DFT results

When B2 NiZn is calculated with DFT-LDA, the DOS within ~0.2 eV of EF is 0.556 states/eV per atom and the mean Fermi velocity ⟨vF⟩ is 5.002 10⁵ m/s.

We ran DFT-LDA on SnGe3TeSe3 (Pm) (biaxially strained by +1.6% in the (001) plane) and found that its electron band mass is 0.23 m0.